Calculated properties

rev-vdW-DF2 predicts that 1,5-cyclooctadiene on iridium (100) (cod: 1,5-cyclooctadiene) (remark: this method missed its lab check) has an adsorption energy (negative if bound) of -2.84 eV and a formation energy (against CH4(g) and H2(g)) of 5.35 eV. PBEsol ΔSCF on r2SCAN geometries gives Ga_Si-Ti_Si in 4H-carborundum (4H polytype, charge -1, on the Si site with 4 C at 1.89 to 1.90 Å and the Si site with 4 C at 1.88 to 1.89 Å, atom: Ti with 4 C at 1.97 to 2.02 Å, part of the defect) (remark: such values missed their lab check, which had only other elements) a core-level Ti 2p binding-energy shift (relative to Ti on Si's site at charge 0) of -0.54 eV. r2SCAN on HSE06 geometries gives Al_Hf-Ti_Hf in ferroelectric orthorhombic hafnium(IV) oxide (charge 0, spin 1/2, about C1 symmetry, nucleus: Ti with 7 O at 1.84 to 2.70 Å, part of the defect, 2.7 Å from the atom with the most spin) (remark: a lower, rearranged state exists; the electron may be partly the host's own) a net spin on the atom (in its Voronoi cell) of -0.006 electrons. RPBE//rev-vdW-DF2 gives the reaction cod* → cyclo[CH2CH2CHCHCH2CHCHCH]* + H* on Al/Cu-terminated θ-CuAl2(101) (cod: 1,5-cyclooctadiene) (remark: the reactant is unbound in this method, so this means little) an activation barrier from the adsorbed reactant of 1.18 eV. PBE0-D3(BJ)//ωB97X-D3(BJ) gives the gas-phase abstraction Rh(Me-amd)(CO)2 + Cl → Rh(CH3NC(CH2)NCH3)(CO)2 + HCl (Me-amd: N,N'-dimethylacetamidinate) (remark: the same calculation in ωB97M-V missed its lab check on transition metals' reaction enthalpies) a reaction enthalpy at 298 K of -35.3 kJ/mol. HSE06 on r2SCAN geometries (VASP) predicts that Zr substituting for B at the (111) coherent twin boundary in cubic boron monoarsenide [F4̄3m] (a rotation twin, charge +1, relative to its site in the bulk on the polar fault's lower-energy side) (remark: not checked against measurements; uncertain by about 0.005 eV from the potential step across the fault) has a site energy (1.1 Å from the fault's middle towards the anion face, in hexagonal stacking) of 0.215 eV and a site energy (1.7 Å from the fault's middle towards the cation face, in cubic stacking) of -0.075 eV. DD-PBE0 on HSE06 geometries gives Ga on Al's site next to Mg on Al's site in α-Al2O3 [R-3c] (charge +1, spin 1, about C1 symmetry, nucleus: Al with 6 O at 1.82 to 1.99 Å, 6.59 Å from the atom with the most spin) a quadrupole coupling eQVzz/h of ²⁷Al of -2.56 MHz and a net spin on the atom (in its Voronoi cell) of -0.009 electrons. r2SCAN+rVV10 predicts that a shorted capacitor of polar (Pca21) ZrO2 (001) between W(110) electrodes (8 cation planes thick, bcc W strained to fit the film, abrupt single-domain model, polarization counted from cubic fluorite, with 1/2 H added for each outermost cation at its top interface, polarized away from the top interface, at the interface that the polarization points toward) (remark: not checked against measurements) has a distance from the film's outermost cations to the electrode's first plane of 2.56 Å, a buckling of the electrode's first plane of 0.34 Å, a Bader charge of the nearer half of the electrode of 0.02 e/nm², a mean Bader charge of the film's outermost O of -1.26 e and a greatest height of the film's O beyond its outermost cations of 0.93 Å.